{"compound": "Sn2SSe3", "space_group": "Pm", "system": "sheet, 1 layer", "method": "PET-MAD-S 1.6+D3(BJ) (machine-learned potential)", "energy of cleavage [J m⁻²]": 0.3}
{"compound": "Ga1 In1 Se2", "space_group": "P6₃mc", "system": "sheet, 3L", "method": "LDA", "energy of cleavage [J m⁻²]": 0.2}
{"compound": "Bi3 Sb1 Te6", "space_group": "Pm", "system": "sheet, 1 monolayer", "method": "MACE-MPA-0+D3(BJ) (machine-learned potential)", "energy of cleavage [J m⁻²]": 0.5}
{"compound": "2H-tungsten(IV) telluride", "system": "sheet, 1 monolayer", "method": "rev-vdW-DF2", "energy of cleavage [J m⁻²]": 0.4}
{"compound": "alpha-SnO", "space_group": "P4/nmm", "system": "sheet, 3 layers", "method": "rev-vdW-DF2", "energy of cleavage [J m⁻²]": 0.4}
{"compound": "Mo1 S4 W1", "space_group": "Pm", "system": "sheet, 3L", "method": "optB88-vdW", "energy of cleavage [J m⁻²]": 0.5}
{"compound": "Hf1 S1 Se1", "space_group": "Cm", "system": "sheet, 2L", "method": "MACE-MPA-0+D3(BJ) (machine-learned potential)", "energy of cleavage [J m⁻²]": 0.4}
{"compound": "Nb1 S4 W1", "space_group": "Pmma", "system": "sheet, 2L", "method": "optB88-vdW", "energy of cleavage [J m⁻²]": 0.5}
{"compound": "tungsten(VI) sulfide", "space_group": "P4/ncc", "system": "sheet, 3L", "method": "r²SCAN+D3(BJ)", "energy of cleavage [J m⁻²]": 0.4}
{"compound": "Br1 Ge2 P1", "space_group": "Pmn2₁", "system": "sheet, 2L", "method": "rev-vdW-DF2", "energy of cleavage [J m⁻²]": 0.3}
{"compound": "carborundum", "space_group": "P-6m2", "system": "sheet, 1 monolayer", "method": "LDA", "energy of cleavage [J m⁻²]": 0.4}
{"compound": "Ga2 Se1 Te1", "space_group": "P3m1", "system": "sheet, 3L", "method": "PBE+D3(BJ)", "energy of cleavage [J m⁻²]": 0.3}
{"compound": "Ga3 In1 Se4", "space_group": "P2₁/m", "system": "sheet, 1 monolayer", "method": "r²SCAN+D3(BJ)", "energy of cleavage [J m⁻²]": 0.3}
{"compound": "BN", "space_group": "Fmm2", "system": "sheet, 2 layers", "method": "LDA", "energy of cleavage [J m⁻²]": 0.3}
{"compound": "Bi5 Sb1 Te9", "space_group": "Cm", "system": "sheet, 1 monolayer", "method": "r²SCAN+D3(BJ)", "energy of cleavage [J m⁻²]": 0.3}
{"compound": "Ga1 Sb1 Se2 Te1", "space_group": "R3m", "system": "sheet, 1 monolayer", "method": "optB88-vdW", "remark": "doubtful: it includes the strain energy of another functional's geometry", "energy of cleavage [J m⁻²]": 0.4}